Task: estimate the PBEsol ΔSCF on HSE06 geometries result for a Ga atom (bonded to 4 O at 1.82 to 1.87 Å; 1.8 Å from the defect's centre; 2.5 Å into the amorphous InGaZnO4 from the interface) at an O vacancy (charge +2; 3.9 Å into the amorphous InGaZnO4 from the interface) in a stack of amorphous Al2O3 film on amorphous InGaZnO4 (remark: atoms' shifts narrowly missed their lab check; one small model of the interface; includes a wider rearrangement of the stack; an unsure alignment).
Answer: core-level Ga 2p binding-energy shift (relative to the same atom without the defect) 0.00 eV, initial-state part of the Ga 2p shift (relative to the same atom without the defect) 0.02 eV and final-state (screening) part of the Ga 2p shift (relative to the same atom without the defect) -0.02 eV

Q: What does HSE06 ΔSCF on r2SCAN geometries give for a Ga atom (with a share of the trapped electrons; neighbours O at 1.84, 1.90 and 1.93 Å; nearest metal Ga at 2.64 Å; 1.62 Å from the defect) at an O vacancy (charge 0; the missing O was bonded to 1 In and 3 Ga; nearest metals Ga at 1.6 Å, Ga at 1.7 Å, Ga at 2.3 Å, In at 2.7 Å and Ga at 3.2 Å) in amorphous In-Ga oxide (In:Ga = 1:2) (remark: not checked against measurements; a learned potential made the glass)?
A: The core-level Ga 2p binding-energy shift (relative to its element's mean in the defect-free film) is -0.79 eV.

Task: estimate the HSE06 ΔSCF on r2SCAN geometries result for a Ga atom (with a share of the trapped electrons; neighbours O at 1.89, 1.92 and 1.93 Å; nearest metal Zn at 2.37 Å; 3.08 Å from the defect) at an O vacancy holding one H (charge -1; as H on metal; the missing O was bonded to 2 Ga and 2 Zn; nearest metals Zn at 1.8 Å, Zn at 2.2 Å, Ga at 2.7 Å, Ga at 3.1 Å and Ga at 3.4 Å) in a-InGaZnO (In:Ga:Zn = 1:3:6) (remark: not checked against measurements; a learned potential made the glass; it may ionize in a larger cell; metals trap two of the electrons, and in HSE06 such forms are almost never as stable as charge +1; without the cell's charged background, about 0.2 eV higher per unit of positive charge).
Answer: core-level Ga 2p binding-energy shift (relative to its element's mean in the defect-free film) -0.74 eV

Q: What does HSE06 ΔSCF on r2SCAN geometries give for a pair made of selenium replacing arsenic and nitrogen replacing arsenic in zinc-blende gallium arsenide (F-43m, #216) (charge +1, atom: Ga with 1 N at 2.03 Å, 2 As at 2.48 Å and 1 Se at 2.65 Å, 2.0 Å from the defect) (remark: such values missed their lab check, which had only other elements; one k-point can split like atoms by about 0.3 eV)?
A: The core-level Ga 2p binding-energy shift (relative to the perfect crystal) is 0.89 eV.

Task: estimate the r2SCAN ΔSCF result for a Ga atom (neighbours O at 1.82, 1.83 and 1.86 Å; H at 1.61 Å; nearest metal Ga at 3.02 Å; 1.61 Å from the defect) at an O vacancy holding one H (charge +1; as H on metal; the missing O was bonded to 1 In and 2 Ga; nearest metals Ga at 1.7 Å, In at 2.1 Å, Ga at 2.3 Å, Ga at 3.2 Å and Ga at 3.4 Å) in amorphous In-Ga oxide (In:Ga = 1:5) (remark: not checked against measurements; a learned potential made the glass; without the cell's charged background, about 0.2 eV higher per unit of positive charge).
Answer: core-level Ga 2p binding-energy shift (relative to its element's mean in the defect-free film) 0.51 eV

Q: What does HSE06 ΔSCF on r2SCAN geometries give for a Ga atom (neighbours O at 1.86, 1.90 and 1.90 Å; H at 1.54 Å; nearest metal Ga at 3.16 Å; 1.54 Å from the defect) at an O vacancy with one H 2.3 Å away (charge -1; as H on metal; the missing O was bonded to 1 In and 2 Ga; the metals nearest to the vacant site are Ga at 1.5 Å, Zn at 1.6 Å, Zn at 2.3 Å, Ga at 2.5 Å and Ga at 3.0 Å) in amorphous InGaZnO4 (remark: not checked against measurements; a learned potential made the glass; metals trap two of the electrons, and in HSE06 such forms are almost never as stable as charge +1; without the cell's charged background, about 0.2 eV higher per unit of positive charge)?
A: The core-level Ga 2p binding-energy shift (relative to its element's mean in the defect-free film) is 0.14 eV.

Task: estimate the LAK ΔSCF on r2SCAN geometries result for a Ga atom (neighbours O at 1.81, 1.85, 1.86 and 1.87 Å; nearest metal In at 3.11 Å) in a-InGaZnO (In:Ga:Zn = 10:1:1) (quenched sample no. 5, free of defects) (remark: not checked against measurements; a learned potential made the glass).
Answer: core-level Ga 2p binding-energy shift (relative to its element's mean in the defect-free film) 0.08 eV

Q: What does r2SCAN ΔSCF give for a Ga atom (with a share of the trapped electrons; neighbours O at 1.94, 1.94 and 2.23 Å; H at 1.76 Å; nearest metal Ga at 2.50 Å; 1.74 Å from the defect) at an O vacancy with one H 3.0 Å away (charge -1; as H on metal; the missing O was bonded to 2 Ga and 2 Zn; the metals nearest to the vacant site are Ga at 1.1 Å, Ga at 1.7 Å, Zn at 2.5 Å, Ga at 3.2 Å and Zn at 3.4 Å) in amorphous Ga-Zn oxide (Ga:Zn = 2:1) (remark: not checked against measurements; a learned potential made the glass; metals trap two of the electrons; includes a lasting rearrangement of the glass; without the cell's charged background, about 0.2 eV higher per unit of positive charge)?
A: The core-level Ga 2p binding-energy shift (relative to its element's mean in the defect-free film) is -0.44 eV.

Task: estimate the r2SCAN ΔSCF result for rhenium replacing gallium in wurtzite gallium nitride (charge 0, atom: Ga with 4 N at 1.95 to 1.99 Å, 5.0 Å from the defect) (remark: such values missed their lab check, which had only other elements).
Answer: core-level Ga 2p binding-energy shift (relative to the perfect crystal) 0.12 eV, initial-state part of the Ga 2p shift (relative to the perfect crystal) 0.14 eV and final-state (screening) part of the Ga 2p shift (relative to the perfect crystal) -0.02 eV

Q: What does HSE06 ΔSCF on r2SCAN geometries give for a Ga atom (neighbours O at 1.81, 1.87 and 1.90 Å; H at 1.59 Å; nearest metal Ga at 3.12 Å; 1.59 Å from the defect) at an O vacancy holding one H (charge +1; as H on metal; the missing O was bonded to 3 Ga; nearest metals Ga at 2.0 Å, Ga at 2.0 Å, Ga at 2.2 Å, Ga at 3.1 Å and Ga at 3.3 Å) in glassy Ga2O3 (remark: not checked against measurements; a learned potential made the glass; without the cell's charged background, about 0.2 eV higher per unit of positive charge)?
A: The core-level Ga 2p binding-energy shift (relative to its element's mean in the defect-free film) is 0.00 eV.

Q: What does PBEsol ΔSCF on HSE06 geometries give for a Ga atom (bonded to 3 N at 1.96 to 1.97 Å and 1 Ga at 2.85 Å; 1.9 Å from the defect's centre; 3.7 Å into the GaN from the interface) at an N vacancy (charge 0; spin moment 1 μB; 4.4 Å into the GaN from the interface) in a stack of GaN(1-100)–SiO2 interface structure (remark: atoms' shifts narrowly missed their lab check; one small model of the interface; the mean of any spin-split line)?
A: The core-level Ga 2p binding-energy shift (relative to the mean line inside the GaN without the defect) is -0.23 eV.

Q: What does PBEsol ΔSCF on r2SCAN geometries give for a gallium antisite on the phosphorus site in zinc-blende gallium phosphide (charge -2, atom: Ga with 4 Ga at 2.33 Å, part of the defect) (remark: such values missed their lab check, which had only other elements; one k-point can split like atoms by about 0.3 eV)?
A: The core-level Ga 2p binding-energy shift (relative to the perfect crystal) is -2.34 eV.

Task: estimate the r2SCAN ΔSCF result for a pair made of gallium replacing aluminum and beryllium replacing aluminum in wurtzite aluminum nitride (charge -1, atom: Ga with 4 N at 1.93 to 1.97 Å, part of the defect) (remark: such values missed their lab check, which had only other elements).
Answer: core-level Ga 2p binding-energy shift (relative to Ga on Al's site at charge 0) -0.59 eV, initial-state part of the Ga 2p shift (relative to Ga on Al's site at charge 0) -0.58 eV and final-state (screening) part of the Ga 2p shift (relative to Ga on Al's site at charge 0) -0.01 eV

Q: What does HSE06 ΔSCF on r2SCAN geometries give for a Ga atom (with a share of the trapped electrons; neighbours O at 1.92, 1.94 and 1.97 Å; nearest metal Zn at 2.41 Å; 1.82 Å from the defect) at an O vacancy holding one H (charge -1; as H on metal; the missing O was bonded to 1 In, 1 Ga and 1 Zn; nearest metals Ga at 1.8 Å, Zn at 1.9 Å, Zn at 2.5 Å, In at 2.7 Å and Ga at 3.6 Å) in a-InGaZnO (In:Ga:Zn = 2:1:2) (remark: not checked against measurements; a learned potential made the glass; it may ionize in a larger cell; metals trap two of the electrons, and in HSE06 such forms are almost never as stable as charge +1; without the cell's charged background, about 0.2 eV higher per unit of positive charge)?
A: The core-level Ga 2p binding-energy shift (relative to its element's mean in the defect-free film) is -0.75 eV.

Q: What does HSE06 ΔSCF give for a Ga atom (bonded to 5 O at 1.83 to 2.17 Å; 3.6 Å from the defect's centre; 0.2 Å into the β-Ga2O3 from the interface) at interstitial H (charge +1; 0.5 Å into the amorphous Al2O3 from the interface) in a stack of a-Al2O3/β-Ga2O3(-201) (remark: atoms' shifts narrowly missed their lab check; one small model of the interface; the glass has partly ordered)?
A: The core-level Ga 2p binding-energy shift (relative to the mean line inside the β-Ga2O3 without the defect) is 0.57 eV.

Task: estimate the PBEsol ΔSCF on HSE06 geometries result for a Ga atom (bonded to 5 O at 1.85 to 2.29 Å; bonded to the added O; 1.4 Å into the amorphous InGa3Zn2O8 from the interface) at interstitial O (charge -2; 0.8 Å into the amorphous InGa3Zn2O8 from the interface) in a stack of amorphous Al2O3 film on amorphous InGa3Zn2O8 (remark: atoms' shifts narrowly missed their lab check; one small model of the interface; includes a wider rearrangement of the stack; atoms move off their sites).
Answer: core-level Ga 2p binding-energy shift (relative to the mean line inside the amorphous InGa3Zn2O8 without the defect) -0.60 eV, initial-state part of the Ga 2p shift (relative to the mean line inside the amorphous InGa3Zn2O8 without the defect) -0.67 eV and final-state (screening) part of the Ga 2p shift (relative to the mean line inside the amorphous InGa3Zn2O8 without the defect) 0.07 eV